1. 4H-SiC(0001), with one OH on each top Si atom, ordered monolayer of the aminosilane C16H21NSi (O-H* + R-SiMe2(NMe2) → O-SiMe2R* + HNMe2, R = biphenyl-4-yl): r2SCAN+rVV10 on rev-vdW-DF2 geometries (remark: this kind of calculation missed its lab check; on the hexagonally stacked one of this polytype's two terraces; at one density or more, the reference surface relaxed to a lower form) energetically most favorable coverage on a per-molecule basis (out of 2.04, 2.44 and 3.05) 2.04 molecules/nm²
2. amorphous La2Si2O7, reaction Si-O + H2 → Si-H + H-O of one molecule with one Si-O bond, at one 1.63 Å bond picked for a low transition state, with the attacked Si bonded to 4 O, and the leaving O to 1 Si and 2 La at angles of 99° and 124° to the bond: r2SCAN on r2SCAN+rVV10 geometries (remark: barely checked against measurements; a learned potential made the glass; other bonds change too; probably about 0.2 eV too low, to judge by coupled cluster on molecules; the search is unsure in glasses with a metal; the highest of 2 saddles; includes the molecule's move from another atom, where it may react more easily; a higher saddle may lie on the way) activation energy E_a from the lowest-energy pre-reaction state at the bond 0.78 eV
3. cubic Y2O3, hafnium–calcium defect pair (Hf(Y)–Ca(Y)), charge +1, spin 1/2, on the Y site with 6 O at a mean 2.28 Å and the Y site with 6 O at a mean 2.28 Å, about C1 symmetry, nucleus: O with 4 Y at 2.26 to 2.35 Å, 2.83 Å from the atom with the most spin: HSE06 site-projected net spin of p character (PAW sphere) 0.062 electrons
4. bilayer of MoSiGeN4 (N-Ge-N-Mo-N-Si-N from the bottom) on MoSi2N4 sliding from AbBcBbA BcCaCcB to AbBcBbA CaAbAaC stacking, sites lettered from the bottom, anions in capitals, strained to a common lattice: r2SCAN+rVV10 (remark: not checked against measurements) interlayer binding energy (in AbBcBbA BcCaCcB stacking) 26.99 meV/Å², sliding barrier (out of AbBcBbA BcCaCcB stacking) 15.80 meV per unit cell, sliding barrier per area (out of AbBcBbA BcCaCcB stacking) 2.146 meV/Å², sliding barrier (out of AbBcBbA CaAbAaC stacking) 11.70 meV per unit cell, peak interlayer shear stress (out of AbBcBbA BcCaCcB stacking) 612 MPa
5. SiI3OC(CH3)(CHC(CH3)(O)) adsorbed on Ni/Si-terminated NiSi(010) (axes b < a < c): optB88-vdW//rev-vdW-DF2 (remark: the same calculation in rev-vdW-DF2 missed its lab check; a lower, chelated state may have been missed) adsorption energy E_ads (negative = bound) -2.86 eV, E_form relative to CH4, H2O, SiH4, HI and H2 gases -0.17 eV
6. As2Se3 glass, reaction As-As + HCl → As-Cl + H-As of one molecule with one As-As bond, at one 2.5 Å bond picked as typical, with the attacked As bonded to 2 Se and 1 As, and the leaving As to 2 Se and 1 As at angles of 89° and 101° to the bond, at the transition state: r2SCAN+rVV10 (remark: a learned potential made the glass; the highest of 2 saddles) partial-Hessian imaginary frequency (remaining host atoms fixed) 45 cm⁻¹, internuclear distance r(As–As), attacked atom to leaving atom 2.99 Å, distance between the attacked As and the Cl of the molecule 2.38 Å, r(Cl_mol···H_transferred) 2.96 Å, distance between the leaving As and the transferred H 1.54 Å
7. gaseous TiCl3(OSiMe3), name: trichloro(trimethylsiloxo)titanium: G0W0@ωB97X-D3(BJ)//ωB97X-D3(BJ) (remark: not checked against measurements) binding energy of occupied level 13 counted down from the HOMO, degenerate levels counted once 17.1 eV, binding energy of occupied level 14 counted down from the HOMO, degenerate levels counted once 22.6 eV, binding energy of occupied level 15 counted down from the HOMO, degenerate levels counted once 23.4 eV, binding energy of occupied level 16 counted down from the HOMO, degenerate levels counted once 24.4 eV, binding energy of occupied level 17 counted down from the HOMO, degenerate levels counted once 29.9 eV
8. H2O2/HCl(aq) oxidation of GeH3-H (Ge-H bond), 3 further explicit waters, etchant at 1 mol/L, its parts already together, one-step oxidation: ωB97M-V/SMD//B3LYP-D4 (remark: this method missed its lab check; probably too high, as this functional overestimates saddles with a long O-O bond) electronic energy of the transition state relative to the separated reactants (Ge-O forms, H-O forms, Ge-H breaks and O-O breaks) 101.5 kJ/mol
9. uncovered (111) face of rhodium, C atom (in C2H6Si; bonded to 3 H and Si; one of 2 alike) of the adsorbed product of the step SiMe3* → SiMe2* + Me* (earlier: SiMe3(NMe2) dissociates at its bond to NMe2), coverage 1.01 per nm²: r2SCAN ΔSCF on r2SCAN+rVV10 geometries (remark: not checked against measurements; the product may have lower forms) core-level C 1s binding-energy shift (relative to C bonded to 3 H and Si in gaseous SiMe3(NMe2), after adding the adsorbate-free surface's work function) -0.96 eV, initial-state C 1s CLS (ref.: C bonded to 3 H and Si in gas-phase DMATMS, work function Φ of the adsorbate-free surface added) 1.33 eV, screening part of the carbon 1s core-level shift measured from C with 3 H and one Si as bonded neighbours in SiMe3(NMe2) vapour (aligned to the vacuum level by adding the adsorbate-free work function) -2.29 eV
10. addition reaction CrO2Cl2 + NH3 → Cr(NH2O)(OH)Cl2 in the gas phase: PBE0-D3(BJ)//ωB97X-D3(BJ) (remark: not checked against measurements; part of the path wasn't followed, so the barrier may be higher) enthalpy of the transition state at 298 K relative to the separated reactants for step 1 of 2 on the triplet pathway 81.8 kJ mol⁻¹
11. reaction SiH4* → SiH3* + H* on Si-terminated MnP-type RhSi(011) (axes b < a < c) precovered with 4.4 PF3 per nm², 1.58 nm² cell: harmonic transition-state theory on rev-vdW-DF2 (remark: this method missed its lab check on clean surfaces' barriers; an adsorbed state may be short-lived; it may split as it lands; no saddle was found on the path) decadic logarithm of the forward rate coefficient in s⁻¹ at 200 °C 11.3, decadic logarithm of the forward rate coefficient in s⁻¹ at 300 °C 11.4, decadic logarithm of the forward rate coefficient in s⁻¹ at 400 °C 11.4
12. cubic Ga7AlAs8 [F-43m], silver-for-aluminum substitution (Ag(Al)), an ordered alloy: HSE06 d_NN(Ag–As) at q = 0 2.50 Å, off-center displacement of Ag (charge state 0) 0.01 Å, d_NN(Ag–As) at q = -1 2.50 Å, off-center displacement of Ag (charge state -1) 0.01 Å
13. gallium zinc oxide (amorphous, 1 Ga per 1 Zn), Ga atom (bonded to 4 O; 3.46 Å from the defect) at an O vacancy with one H 2.4 Å away (charge -1; as H on metal; the missing O was bonded to 1 Ga and 2 Zn; the metals nearest to the vacant site are Ga at 1.4 Å, Zn at 1.6 Å, Zn at 1.7 Å, Ga at 3.3 Å and Ga at 3.4 Å): r2SCAN (remark: such values missed their lab check; a learned potential made the glass; metals trap two of the electrons) C_Q(⁷¹Ga) 20.7 MHz, quadrupole asymmetry parameter η 0.18
14. In2O3 in the amorphous phase, O atom (bonded to 3 In; 1.67 Å from the defect) at interstitial H (charge -1; as a hydroxyl; nearest metals In at 2.5 Å, In at 2.6 Å, In at 2.7 Å, In at 2.8 Å and In at 2.9 Å): r2SCAN (remark: not checked against measurements; a learned potential made the glass; it may ionize in a larger cell; metals trap two of the electrons, and in HSE06 such forms are almost never as stable as charge +1; includes a lasting rearrangement of the glass; without the cell's charged background, about 0.2 eV higher per unit of positive charge; with the core hole its sign may differ) initial-state oxygen 1s core-electron binding energy minus its mean value in the film without defects 0.16 eV, defect-induced initial-state shift in the O 1s binding energy of the same atom 0.42 eV
15. hydroxylated monoclinic HfO2(-111) slab carrying 2.3 terminal OH groups, 2.3 bridging OH groups and 2.3 H2O molecules per square nanometer of surface, C atom (bonded to 3 H and C; C-C 1.49 Å) of intact adsorbed acetylacetone (enol), coverage 0.76 per nm²: PBEsol ΔSCF on r2SCAN+rVV10 geometries (remark: not checked against measurements; at best metastable, as a reacted form is lower) C 1s XPS chemical shift vs. C bonded to 3 H and one C (1.50 Å bond to its heavy neighbor) in gaseous acetylacetone -0.59 eV
16. gallium zinc oxide (amorphous, 5 Ga per 1 Zn), O atom (bonded to 2 Ga and 1 Zn; 2.76 Å from the defect) at an O vacancy (charge 0; the missing O was bonded to 3 Ga; nearest metals Ga at 1.5 Å, Ga at 1.6 Å, Ga at 2.2 Å, Ga at 3.1 Å and Zn at 3.5 Å): LAK on r2SCAN geometries (remark: such values missed their lab check; a learned potential made the glass) C_Q(¹⁷O) 4.85 MHz
17. reaction [Hg(NO3)(H2O)5]⁺ + NO3⁻ ⇌ [Hg(NO3)2(H2O)4] + H2O in water, ligand, in any protonation state: nitrate: PBE0-D3(BJ)/SMD//B3LYP-D4 with no outer waters (remark: the same calculation in ωB97M-V/SMD missed its lab check; the method's mean absolute error on like measurements is 10.0 log units) binding constant expressed as log10 K at 25 °C 0.7
18. cubic OsAl [Pm-3m], scandium diffusion by exchange with a vacancy, starting from Sc on Os's site and a vacancy of Os, whose lowest pair has Sc moved to Al's site: PBEsol on r2SCAN geometries (remark: not checked against measurements; the host rearranges differently round the pair and the lone vacancy) impurity–vacancy binding energy (positive if attractive) 0.17 eV
19. the reaction Ru(hfac)2(CO)2* → Ru(hfac)2(CO)* + CO* on Ru(0001) precovered with 5.0 O per nm², 1.59 nm² cell, hfac: hexafluoroacetylacetonate: rev-vdW-DF2 (remark: this method missed its lab check on clean surfaces' barriers) activation energy from the adsorbed reactant 0.13 eV, transition-state energy relative to that on the clean surface, both referenced to the gas phase 0.89 eV
20. tetragonal IrO2 [P4_2/mnm], (101) cleavage, rutile-type structure, cut between atomic planes 0.99 Å apart, with O outermost on both sides: PBEsol on rescaled r2SCAN geometries (remark: not checked against measurements) relaxed W_sep (1×1 cell, total for the two surfaces) 3.86 J/m², ideal work of separation W_sep to create two unrelaxed surfaces 4.51 J/m², ideal cleavage strength (rigid separation, estimated at the opening where the r2SCAN stress peaks) 47.4 GPa
21. isolated Pd adatom on the bare AlN(10-10) surface: transition-state theory on r2SCAN+rVV10 (remark: this method missed its lab check on barriers; a lower route may have been missed) hop frequency per pathway in the second easiest direction at 25 °C 0.045 s⁻¹, hop frequency per pathway in the second easiest direction at 100 °C 26 s⁻¹, hop frequency per pathway in the second easiest direction at 250 °C 36000 s⁻¹, hop frequency per pathway in the second easiest direction at 400 °C 2e+06 s⁻¹
22. InSb (F-43m) with Te replacing 1.56% of the Sb atoms (2.3×10²⁰ cm⁻³), periodic array of neutral dopants, at the undoped r2SCAN+rVV10 lattice, no spin-orbit coupling: r2SCAN (remark: not checked against measurements) n/N_D 1
23. gaseous CoCl2(PH3), name: dichloro(phosphine)cobalt: G0W0@ωB97X-D3(BJ)//ωB97X-D3(BJ) (remark: not checked against measurements) binding energy of occupied level 13 counted down from the HOMO, degenerate levels counted once 12.3 eV, binding energy of occupied level 14 counted down from the HOMO, degenerate levels counted once 12.7 eV, binding energy of occupied level 15 counted down from the HOMO, degenerate levels counted once 13.0 eV, binding energy of occupied level 16 counted down from the HOMO, degenerate levels counted once 13.6 eV, binding energy of occupied level 17 counted down from the HOMO, degenerate levels counted once 14.0 eV, binding energy of occupied level 18 counted down from the HOMO, degenerate levels counted once 14.3 eV
24. orthorhombic Hf0.5Zr0.5O2 between W(001) electrodes with 6.0 more O per nm², W atom (bonded to 1 H at 1.84 Å and 11 W at 2.67 to 3.19 Å; bonded to the added H; 3.2 Å into the electrode from the electrode's outer plane that the polarization points away from) at interstitial H (3.1 Å into the electrode from the electrode's outer plane that the polarization points away from) in a stack: LAK ΔSCF on r2SCAN geometries (remark: atoms' shifts narrowly missed their lab check; one small model of the interface; the stack has a lower, rebuilt form) E_B(W 4f, with defect) − E_B(W 4f, same atom without defect) 0.09 eV
25. GaN, silicon–manganese defect pair (Si(Ga)–Mn(Ga)), charge +1, spin 2, about Cs symmetry, nucleus: Ga with 4 N at 1.93 to 2.01 Å, 3.13 Å from the atom with the most spin, mean of 2 alike: HSE06 ⁶⁹Ga quadrupolar coupling constant C_Q 14.3 MHz, η 0.54, ∫(ρ↑ − ρ↓) dV over the atom's Voronoi cell 0.003 electrons, atomic s spin population ρ_s (PAW sphere) 0.002 electrons, site-projected net spin of p character (PAW sphere) 0.002 electrons
26. activated complex for hydrogen diffusion into the (110) face of RuAl terminated by aluminum and ruthenium, the most weakly bound atom of an adsorbed layer of 10.5 H atoms/nm² (8 per cell), with the others left on the surface, between its most stable site up to 2.15 Å deep and that 2.15 to 4.3 Å deep: rev-vdW-DF2 lower frequency of the two H modes orthogonal to the reaction coordinate in a rigid host 1329 cm⁻¹, larger of the two hydrogen normal-mode frequencies transverse to the reaction path with the host immobilized 1539 cm⁻¹
27. CH2C(C)CH2(a) → CH2CC(a) + CH2(a) at the Al-terminated NiAl(100) surface: optB88-vdW//rev-vdW-DF2 (remark: the same calculation in rev-vdW-DF2 missed its lab check) activation energy from the adsorbed reactant 1.80 eV
28. hexagonal HfB2 [P6/mmm], silver at an interstitial site (Ag(i)): PBEsol on r2SCAN geometries (remark: not checked against measurements; may not be converged with the cell's size; it pushes an atom of B off its site) dissolution energy of Ag, referenced to bulk Ag 10.62 eV
29. cubic Zn4SeS3 [P-43m], nitrogen-for-sulfur substitution (N(S)), an ordered alloy: HSE06 + a hydrogenic model with r2SCAN's band mass (remark: not converged with the cell's size; the host's gap may be too narrow; not checked against measurements) (0/-) acceptor level above the valence band 0.15 eV, (0/-) acceptor level below the conduction band 2.88 eV
30. GaP, titanium-for-gallium substitution (Ti(Ga)), net spin 1 μB at charge 0 and 2 μB at charge -1: HSE06 generalized coordinate change ΔQ, charge states 0/-1 1.03 amu^½ Å, maximum displacement of any atom between the q = 0 and q = -1 geometries 0.03 Å
31. InGaZnO4 (R3m) with B on 11.1% of the Ga sites (1.4×10²¹ cm⁻³), crystal with Ga and Zn in separate layers, periodic array of neutral dopants, at the undoped r2SCAN lattice, site symmetry m, no spin-orbit coupling: TASK on r2SCAN geometries (remark: not checked against measurements; another form is close in energy, and other methods may prefer it) Ω_cell × rms electron–dopant matrix element M_kk′ for k and k′ 0.73 Å⁻¹ apart at 1.51 eV from the band edge 54 eV Å³
32. Si2Cl6 adsorbed on bare In0.5Ga0.5As(110), coverage 0.69 per nm², reacted: split into Si2Cl5 (on As) and Cl (on Ga), 1 Si-Cl bond opened: rev-vdW-DF2//r2SCAN+rVV10 (remark: the same calculation in r2SCAN+rVV10 missed its lab check; the alloy is an ordered stand-in; other products may be lower) adsorption energy of the reacted state relative to the gas-phase molecule (negative if exothermic) -1.20 eV